Calculated properties

Zn9Cu2Ca (space group I41/amd) by r2SCAN => bulk modulus B 91 GPa
Zn2SiO4-III (space group Pnma) by r²SCAN+rVV10 => bulk modulus B 83 GPa
Cu8HfMg3 (space group R3m) by r2SCAN => bulk modulus B 117 GPa
Ni5InAl2 (space group Cmmm) by r2SCAN => bulk modulus B 172 GPa